Computed values

crystal & space group & system & functional & remark & ionization potential (IP) [eV] & expt. \\
\hline
2H-stannic sulfide & - & free-standing 2D crystal, 5 layers thick & LDA & - & 6.74 & SnS2 (P-3m1): ionisation energy 6.54 eV \\
CuSb4AlTe8 & C2/m & sheet, 2 layers & rev-vdW-DF2 & - & 3.60 & - \\
SnSi2Ge3 & P3m1 & (11-20) surface, 6.1 Å film, hydrogen-capped & PBE & - & 4.69 & - \\
ordered AlP$_{0.75}$As$_{0.25}$ & #160 & (11-20) surface plane, 7.9-Å-thick slab & PBE+D3(BJ) & - & 5.63 & - \\
CuPt-ordered InAlP2 & R3m & (11-20) surface, 8.1 Å film & PBEsol & - & 5.55 & - \\
In$_5$GaAs$_6$ & #8 & (010) surface plane, 13.0-Å-thick slab & r²SCAN & - & 5.07 & - \\
HfSn$_2$Se$_6$ & #12 & free-standing 2D crystal, 2 layers thick & LDA & - & 6.01 & - \\
TlGaSeTe & #160 & free-standing 2D crystal, 1-layer-thick film & SCAN & doubtful & 5.23 & - \\
InGaAlN3 & P21 & (001) surface, 4.9 Å film & PBE+D3 & - & 5.77 & - \\
CaZnF$_4$ & #88 & (001) surface plane, 8.2-Å-thick slab & LDA & - & 8.52 & - \\
NaLiAsPN$_4$ & #82 & (100) surface plane, 9.9-Å-thick slab & revPBE & - & 4.20 & - \\
(10-10) CsInI2 surface & P-3m1 & thickness t = 4.5 Å & r²SCAN & - & 5.25 & - \\
ordered Ga$_{0.8}$Al$_{0.2}$P & #44 & (100) surface plane, 7.8-Å-thick slab & HSE06@PBE & - & 5.91 & - \\
ordered Ta$_{0.5}$Nb$_{0.5}$As$_{0.5}$P$_{0.5}$ & #44 & (010) surface plane, 3.4-Å-thick slab & PBE & - & 4.84 & - \\
Cd$_2$HgCl$_6$ & #12 & free-standing 2D crystal, 1-layer-thick film & HSE06@PBE & - & 8.65 & - \\
tetragonal hafnium(IV) oxide & - & (100) surface plane, 3.6-Å-thick slab & rev-vdW-DF2 & - & 6.32 & - \\
cubic BAs & F-43m & (110) surface, 11.9 Å film & RPBE & - & 5.04 & - \\
moly disulfide & - & neutral Va$_{S}$ defect in a sheet, +1.2% in-plane biaxial strain, 36-atom supercell & revTPSS & - & 5.83 & - \\
Ga$_2$NAs & #156 & (11-20) surface plane, 3.6-Å-thick slab & r2SCAN+rVV10 & - & 5.54 & - \\
ordered Sc$_{0.5}$Al$_{0.5}$N & #160 & (11-20) surface plane, 9.8-Å-thick slab & BLYP & - & 3.97 & - \\
argutite (germanium(IV) oxide) & - & (100) surface plane, 11.1-Å-thick slab & rSCAN & - & 8.91 & - \\
MoWS4 & - & sheet & r²SCAN & - & 6.01 & - \\
ReAg$_2$Cl$_6$ & #148 & free-standing 2D crystal, 1-layer-thick film & vdW-DF-C09 & - & 6.30 & - \\
Bi$_2$Te$_2$S & #166 & free-standing 2D crystal, 2 layers thick & LDA & - & 5.31 & - \\
In2Te5 & Cmc21 & sheet, 1 layer & r2SCAN+D3(BJ) & - & 5.21 & - \\
SrSnO2 & P21/m & (010) surface, 4.4 Å film & PBEsol & - & 4.46 & - \\
EuMg$_2$Bi$_2$ & #164 & (0001) surface plane, 7.6-Å-thick slab & r2SCAN+D4 & - & 3.01 & - \\
ε-InSe & P-6m2 & sheet, 3 layers & optB86b-vdW & - & 5.63 & - \\
2H-tungsten(IV) telluride & - & free-standing 2D crystal, 1-layer-thick film & r²SCAN & - & 4.81 & - \\
ordered BiSbSe$_{0.5}$Te$_{2.5}$ & #8 & free-standing 2D crystal, 1-layer-thick film & LDA & doubtful & 5.26 & - \\
AlB$_2$P$_3$ & #156 & (11-20) surface plane, 6.8-Å-thick slab & PBE & - & 5.38 & - \\
Pd$_2$PtSeS$_5$ & - & free-standing 2D crystal & r²SCAN & doubtful & 6.58 & - \\